DFT results

HSE06 run on Ag1.467Cu0.533ZnSnS4 (No. 121), random solid solution finished: calculated Eg bowing factor = 0.54 eV
HSE06 run on Lu0.5Dy1.5O3 (No. 206), random solid solution (remark: 4f levels left out) finished: calculated Eg bowing factor = 0.19 eV
HSE06 run on PbSe0.889S0.111 (No. 225), random solid solution finished: calculated Eg bowing factor = 0.00 eV
HSE06 run on Bi1.5Sb0.5MgO6 (No. 136), random solid solution finished: calculated Eg bowing factor = 1.25 eV
HSE06 run on Ag0.467Cu1.533ZnSnS4 (I-42m), random alloy finished: calculated Eg bowing factor = 0.43 eV
HSE06 run on Bi1.889In0.111Se3 (No. 166), random solid solution finished: calculated Eg bowing factor = -1.31 eV
HSE06 run on PbTe0.257Se0.743 (No. 225), random solid solution finished: calculated Eg bowing factor = 0.15 eV
HSE06 run on SbBiSe3 (No. 62), random solid solution finished: calculated Eg bowing factor = 0.15 eV